{"formula": "Ge₂Si₃", "sg": "I4̄m2", "case": "neutral Siᵢ center, 30-site supercell", "xc": "HSE06 hybrid DFT", "calculated energy of the lowest unoccupied state relative to the highest occupied state [eV]": 0.138}
{"formula": "N₂ScY", "sg": "R3m", "case": "neutral Nᵢ center, 48-site supercell", "xc": "HSE06 hybrid DFT", "calculated energy of the lowest unoccupied state relative to the highest occupied state [eV]": 0.000, "net spin magnetisation per cell [μB]": 1}
{"formula": "Al₄In₂P₃Sb₃", "sg": "P3m1", "case": "Cd_In center (next to 3 P and 1 Sb), 1 in every 8 substituted", "xc": "vdW-DF", "calculated energy of the lowest unoccupied state relative to the highest occupied state [eV]": 0.000}
{"formula": "B₅Ga₂P₆Sb", "sg": "R3m", "xc": "r2SCAN+D3(BJ)-ATM", "calculated energy of the lowest unoccupied state relative to the highest occupied state [eV]": 0.136}